1. Hf₂NZn (space group Cmcm, No. 63): r2SCAN formation energy per atom -1.1 eV/atom
2. AlN₃SiSr (space group P2₁, No. 4): HSE06+D3 formation energy per atom -1.5 eV/atom
3. Nb₅Se₂ (space group I4/mmm, No. 139): rev-vdW-DF2 formation energy per atom -0.4 eV/atom
4. Ru₂SiY₂ (space group C2/c, No. 15): r2SCAN formation energy per atom -0.6 eV/atom